Simulation summary

At the HSE06 on r2SCAN geometries level, an O atom (bonded to 4 Zn at 1.94 to 2.16 Å) in amorphous gallium-zinc oxide (1:5 Ga:Zn) (defect-free, quenched sample 6) (remark: such values missed their lab check; a learned potential made the glass) shows a ¹⁷O quadrupolar coupling constant C_Q of 3.72 MHz.
According to r2SCAN+rVV10, a cluster of 2 tungsten atoms on the bare (001) face of C54 TiSi₂ (remark: the thin slab distorts; the surface is metastable, as it has a lower form; this method missed its lab check; reactions weren't searched for, so a lower one may exist) has an energy of the surface-bond-breaking configuration relative to the lowest-energy intact configuration of -4.48 eV.
According to harmonic transition-state theory on RPBE//rev-vdW-DF2, the reaction CHCHC* → CHC* + CH* on Ni-terminated δ-Ni2Si(100) (axes b < a < c) precovered with 15.3 Si per nm² (1.05 nm² cell) (remark: the surface itself rearranges) has a base-10 logarithm of the forward reaction rate constant in s⁻¹ at 200 °C of -8.0, a base-10 logarithm of the forward reaction rate constant in s⁻¹ at 300 °C of -4.3, a base-10 logarithm of the forward reaction rate constant in s⁻¹ at 400 °C of -1.6 and a log10(k_rev/s⁻¹) at 300 °C, per site at unit coverages of -5.6.
At the LAK ΔSCF on r2SCAN geometries level, an O atom (neighbours Zn at 2.00 Å (which has 4 O), In at 2.10 Å (6 O), In at 2.17 Å (3 O); 2.48 Å from the defect) at an O vacancy with one H 2.7 Å away (charge -1; as H on metal; the missing O was bonded to 4 In; the metals nearest to the vacant site are In at 1.9 Å, In at 2.3 Å, In at 2.6 Å, In at 2.7 Å and In at 2.8 Å) in a-In–Ga–Zn–O with cation ratio In:Ga:Zn = 3:1:1 (remark: not checked against measurements; a learned potential made the glass; it may ionize in a larger cell; metals trap two of the electrons, and in HSE06 such forms are almost never as stable as charge +1; without the cell's charged background, about 0.2 eV higher per unit of positive charge) shows an O 1s core-level shift (CLS) from the mean O binding energy in the pristine film of -0.98 eV.
At the B3LYP-D4/C-PCM with no outer waters level, [Ni(C₆H₁₈N₄)(H₂O)₂]2+ in water (octahedral, triplet, ligand bound by 4 amine N; ligand, in any protonation state: triethylenetetramine) shows a distance from the Ni center to the coordinated amine nitrogen of 2.113 Å and a Ni–O_w bond distance of 2.177 Å.
According to r²SCAN, a Sn_P center in cubic GaP (in its lowest form at each charge) (remark: not checked against measurements) has an acceptor ionization energy (-1/0) of 0.35 eV, a dε(0/-1)/dP, referenced to the VBM of -1 meV/GPa and a pressure coefficient of E_C − ε(0/-1) of -18 meV/GPa.
At the HSE06 on r2SCAN geometries level, a Ga atom (bonded to 5 O at 1.87 to 2.03 Å) (the higher in coupling of 2 such) in amorphous Ga2O3 (defect-free, quenched sample 7) (remark: such values missed their lab check; a learned potential made the glass) shows a C_Q (e²qQ/h) of ⁷¹Ga of 20.2 MHz.
According to ωB97X-D3(BJ), the gas-phase SiH₂I₂···AlI₃ adduct formed prior to ligand exchange to SiHI₃ and AlHI₂ (singlet) has an entropy with respect to the infinitely separated reactants (298 K, 1 bar) of -164.0 J/(mol K), an additional inter-reactant I–Al bond distance of 2.73 Å, a MBO(I–Al) for the additional bond between reactants 1 and 2 of 0.52 and a Hirshfeld partial charge summed over the first reactant's atoms of 0.25 e.
According to B3LYP-D4/C-PCM, hydrolysis of the Si–O bond in the SiO₂ cluster model SiF₃-OSiH₃ by H2O in aqueous solution (4 further explicit waters, in pure water, associative path) (remark: this method missed its lab check) has a rise in G at 25 °C evaluated between the same two points as the ωB97M-V barrier of 36.2 kJ/mol.
At the r²SCAN level, an O atom (bonded to 3 In and 1 Zn; 3.66 Å from the defect) at an O vacancy (charge 0; the missing O was bonded to 4 In; nearest metals In at 1.8 Å, In at 2.1 Å, In at 2.2 Å, In at 2.8 Å and In at 3.5 Å) in amorphous In-Ga-Zn oxide (In:Ga:Zn = 4:1:1) (remark: not checked against measurements; a learned potential made the glass; includes a lasting rearrangement of the glass; with the core hole its sign may differ) shows an initial-state contribution to the O 1s binding energy shift from the average over O atoms in the defect-free film of -0.28 eV and an initial-state O 1s core-level binding energy shift relative to the same atom in the defect-free structure of -0.20 eV.
According to RPBE//rev-vdW-DF2, the reaction Ru(C6H6)(chd)* → Ru(cyclo[CCHCHCHCHCH])(chd)* + H* on Al-terminated RuAl(100) precovered with 22.3 Ru per nm² (1.61 nm² cell, chd: 1,3-cyclohexadiene) (remark: the surface itself rearranges; an adsorbate's ring lies on the surface, and has nearly left its metal; it may split as it lands; the barrier may be far too high, as the path may not begin at the reactant's lowest pose; the program warned about an electronic state; the search may have missed a lower arrangement of the layer; a lower path, on which other bonds change too, may exist; the barrier may be too low, as DFT didn't follow the whole path) has an energy barrier for the surface reaction from the adsorbed initial state of 1.36 eV.
At the PBEsol ΔSCF on r2SCAN+rVV10 geometries level, a Cl atom (bonded to 3 Rh of the surface; one of 2 alike) of the adsorbed product of the step SiH2Cl* → SiH2* + Cl* (earlier: SiH2Cl2 dissociates at its bond to Cl) on clean Rh(111) (coverage 1.01 per nm²) (remark: not checked against measurements; the product may have lower forms) shows a ΔBE(Cl 2p3/2) vs. Cl bonded to Si in SiH₂Cl₂(g) (adsorbate-free surface work function Φ added) of -2.51 eV.
According to optB88-vdW//rev-vdW-DF2, MoO₂F₂ on Mo(110) with 23.2 preadsorbed B atoms per nm² (1.12 nm² cell) (remark: the same calculation in rev-vdW-DF2 missed its lab check on clean surfaces; it may split as it lands) has a change in adsorption energy relative to the clean surface (positive = weaker binding) of 2.18 eV.
According to r2SCAN+rVV10, the reaction Cl* + H* → HCl (ligand's removal by adsorbed hydrogen; following HCl → Cl* + H*) on clean Co(0001) (0.84 nm² cell) (remark: not checked against measurements) has a forward activation energy of 2.03 eV, a reverse reaction barrier relative to the adsorbed product state of 0.01 eV and a maximum uphill energy along the full pathway through desorption, from any state to any later one of 2.30 eV.
At the HISS level, Si substituting for Al near the a-Al₂O₃/a-InGa₃Zn₂O₈ interface (5.0 Å into the amorphous Al2O3 from interface 2, at a site bonded to 5 O) (remark: one site in one model; shallow levels aren't counted) shows a Fermi-level-independent charge state in the band gap of amorphous InGa₃Zn₂O₈ of 1 e.
According to TASK, an In dangling bond (backed by two As and one O) near the interface of Al2O3 on In-terminated InAs(001) (0.5 Å into the InAs from interface 2, the lower cation-terminated (001) face of InAs against Al2O3) (remark: one site in one model; one charge is only metastable; a charge may be bound only by the small cell; the same calculation in HSE06 failed its lab check on Si and SiC) has a defect transition level (0/-1) above E_V of InAs of 1.60 eV.
According to HSE06 on r2SCAN geometries, an O atom (bonded to 1 In and 2 Zn at 1.88 to 2.14 Å) in a-In–Ga–Zn–O with cation ratio In:Ga:Zn = 2:1:3 (defect-free, quenched sample 3) (remark: such values missed their lab check; a learned potential made the glass) has a ¹⁷O quadrupolar coupling constant C_Q of 4.61 MHz.
According to TASK, arsenic vacancy near the HfO₂/GaAs(110) interface (0.9 Å into the GaAs from interface 1, the upper (110) face of GaAs against HfO2, at a site bonded to 3 Ga + 1 Hf) (remark: one site in one model; includes a wider rearrangement of the stack; not converged with the cell's size; the same calculation in HSE06 missed its lab check) has a defect transition level (+1/-1) above E_V of GaAs of 0.61 eV.
At the r²SCAN level, Sb diffusion by exchange with a vacancy in ZrN [Fm3̄m] (on N's site, paired with a vacancy of N) shows a Bader charge on Sb in the most stable configuration of -1.35 e, a local magnetic moment on Sb in the most stable configuration of 0 μB, a defect-induced volume change upon relaxation, lowest-energy state of 23.2 Å^3, a closest Sb-Zr contact in the lowest-energy structure of 2.57 Å and a closest Sb-N contact in the lowest-energy structure of 3.24 Å.
At the PBEsol ΔSCF on HSE06 geometries level, a Si atom (bonded to 3 O at 1.63 to 1.70 Å and 1 Al at 2.53 Å; bonded to the added Al; at the interface) at an O vacancy with 2 Al in place of Hf and Zr beside it (charge -2; 1.0 Å into the orthorhombic Hf0.5Zr0.5O2 from the interface) in a stack of orthorhombic Hf₀.₅Zr₀.₅O₂(100) film on an amorphous SiO₂ substrate (remark: atoms' shifts narrowly missed their lab check; one small model of the interface; the alloy is an ordered stand-in; the frozen core made Si's shifts 12% too large in test molecules) shows a ΔBE(Si 2p) vs. the interior mean of defect-free amorphous SiO₂ of -1.95 eV, a silicon 2p chemical shift excluding final-state screening, referred to the average photoemission line inside the amorphous SiO₂ film without the defect of -1.06 eV and a Si 2p CLS, screening part (ref. mean line inside defect-free a-SiO₂) of -0.89 eV.
At the LAK on r2SCAN geometries level, an O atom (bonded to 2 Ga and 1 Zn; 2.92 Å from the defect) at an O vacancy (charge 0; the missing O was bonded to 4 Zn; nearest metals Zn at 1.6 Å, Zn at 1.8 Å, Zn at 1.8 Å, Zn at 2.9 Å and Zn at 3.1 Å) in a-In–Ga–Zn–O with cation ratio In:Ga:Zn = 1:3:6 (remark: such values missed their lab check; a learned potential made the glass) shows a ¹⁷O quadrupolar coupling constant C_Q of 4.96 MHz.
At the HSE level, Ca on Al's site next to Zn on Al's site in wurtzite AlN [P63mc] (in its lowest form at each charge) (remark: the spin is unsure; not checked against measurements) shows a lowest of the three principal elastic dipole components, charge +1, Fermi level pinned to the VBM (positive = lattice dilation) of 19.0 eV, an intermediate principal value of the elastic dipole tensor (positive = expansive) for charge state +1, Fermi level at the VBM of 20.4 eV and a highest principal component of the elastic dipole tensor, P_max (charge state +1, Fermi level at the valence band maximum, positive for expansion of the host) of 23.4 eV.
According to optB86b-vdW on r2SCAN geometries, a Pt_N center in Nb₂N [P3̄1m] (the lowest of the inequivalent sites) (remark: not checked against measurements) has an E_sol(Pt) vs. bulk Pt and N₂ of 6.95 eV.
According to HSE06 (partly with r2SCAN force constants) + T-matrix and Boltzmann transport, Fe on In's site in ZnInGaO4 [R3m] (ordered model, charge +1, 4 unpaired electrons, no free-carrier scattering, 1e20 defects/cm³, averaged over directions) (remark: the same calculation in r2SCAN missed its lab check on dopants that give free carriers; the defect's scattering is probably a little low; leaves out scattering by the defect's spin or reorientation; the change in the bonds probably reaches beyond the atoms calculated; the real, disordered material conducts heat much less well) has a lattice thermal conductivity (LTC) at T = 200 K of 34.0 W/mK, a lattice thermal conductivity (LTC) at T = 400 K of 15.2 W/mK and a lattice thermal conductivity (LTC) at T = 600 K of 9.86 W/mK.
At the optB88-vdW//rev-vdW-DF2 level, the elementary step CH₃NCH* → CH₂NCH* + H* on the Si-precovered (7.6 per nm²) Si-terminated IrSi(011) surface, axes b < a < c (1.57 nm² cell) (remark: the same calculation in rev-vdW-DF2 missed its lab check on clean surfaces' barriers; the surface itself rearranges) shows an energy barrier for the surface reaction from the adsorbed initial state of 1.13 eV, a reverse reaction barrier with respect to separately adsorbed products of 0.83 eV and a transition-state energy relative to that on the clean surface, both referenced to the gas phase of -1.09 eV.
According to HSE, interstitial oxygen near the interfaces of SiO₂ with the two polar faces of Al₀.₂₅Ga₀.₇₅N (0.5 Å into the amorphous SiO2 from interface 2, the N face, (000-1), of Al0.25Ga0.75N against SiO2, bonded to 1 Ga + 1 Si at charge +2, bonded to 1 Ga + 1 Si at charge -2) (remark: one site in one model; shallow levels aren't counted; includes a wider rearrangement of the stack; the defect moves or rebonds away from this site; its depth differs with its charge) has a stable defect charge at E_F − E_V = 0, with E_V that of Al₀.₂₅Ga₀.₇₅N of 2 e and a stable charge state at the CBM of Al₀.₂₅Ga₀.₇₅N of -2 e.
At the DD-PBE0 on HSE06 geometries level, a Ga_P center in zinc blende InP [F4̄3m] (charge +3, spin 1/2, about Cs symmetry, nucleus: Ga with 1 P at 2.67 Å and 3 In at 2.78 to 3.02 Å, part of the defect and with the most spin) (remark: this charge is never the stable one; the isotropic part lacks core polarization) shows a ⁶⁹Ga isotropic hyperfine coupling of -211 MHz and a Ga-69 dipolar hyperfine constant A_dip (A∥ = A_iso + 2A_dip) of 79.3 MHz.
At the r2SCAN+rVV10 level, the reaction O-Ga(NMe2)2* + H2O → O-Ga(NMe2)(OH)* + HNMe2 (co-reactant's ligand exchange; following O-H* + Ga(NMe2)3 → O-Ga(NMe2)2* + HNMe2; the grafted Ga is bonded to one O and one OH of the surface) on α-cristobalite SiO2(101) with 4.9 single silanols per nm² (1.63 nm² cell) shows a newly formed Ga–O bond distance in the final state of 1.81 Å and a newly formed H–O bond distance in the final state of 0.98 Å.
At the r2SCAN ΔSCF on r2SCAN+rVV10 geometries level, an O atom (in C2CoNO3; bonded to C; one of 2 alike) of the adsorbed product of the step Co(CO)3(NO) → Co(CO)2(NO)* + CO on surface-hydroxylated m-HfO₂(1̄11) (2.3 OH_t and 2.3 OH_br per nm²) (coverage 0.76 per nm²) (remark: not checked against measurements; the product may have lower forms; less sure, as electrons probably drifted into a level that the hole pulls down) shows an O 1s binding energy shift relative to O bonded to C in gas-phase Co(CO)₃(NO) of -1.83 eV and a final-state component ΔE_final of the O 1s shift from O bonded to C in Co(CO)₃(NO) gas of -1.24 eV.
According to r2SCAN on HSE06 geometries, interstitial Ir in β-Si3N4 [P63/m] (charge +2, spin 1/2, about Ci symmetry) has a summed spin population Σρ(Ir) of 0.72 electrons, a summed spin population Σρ(N) of 0.27 electrons and a summed spin population Σρ(Si) of 0.01 electrons.
According to HSE, Si on B's site next to a vacancy of B in BN [F-43m] (charge 0, spin 1, about Cs symmetry, nucleus: B with 4 N at 1.53 to 1.58 Å, 1.53 Å from the atom with the most spin, mean of 2 alike) (remark: in a test radical the isotropic part was over 25% off the all-electron value) has an a_iso(¹¹B) of -9.76 MHz and a ¹¹B anisotropic hyperfine constant b (A∥ = a + 2b) of 1.57 MHz.
According to PBE0-D3(BJ)//ωB97X-D3(BJ), the gas-phase dissociative electron attachment e⁻ + PtCl2(tmeda) → PtCl(tmeda) + Cl⁻ (tmeda: tetramethylethylenediamine) (remark: not checked against measurements) has a thermochemical threshold E_th(0 K) of 0.52 eV.